* amorphous In83Hf17 oxide: r²SCAN (remark: a learned potential made the glass) static dielectric constant 16.332